CoPd₂ in I4/mmm by PBEsol → C12 96.08 GPa, C13 171.8 GPa, C33 280.4 GPa, C44 118.1 GPa, largest local magnetic moment (spin contribution) 1.999 μ_B, ν_VRH 0.310
HfSnPt₂Se₈ in P2/m by HSE06@PBE → theoretical direct gap E_g,dir 1.378 eV
Ir2AgRu4 in Imm2 by PBEsol+DMFT → largest long-lived d-shell local moment in the paramagnetic state 0.190 μ_B, highest instantaneous on-site magnetic moment of the d electrons 1.601 μ_B, mass enhancement m*/m 1.155
antifluorite Rb₂O by HSE06 → theoretical direct gap E_g,dir 3.296 eV, isotropic shear modulus μ (Hill approximation) 9.25 GPa, Young's modulus (Voigt–Reuss–Hill average) 24.86 GPa, C11 62.24 GPa, C12 8.68 GPa, C44 3.66 GPa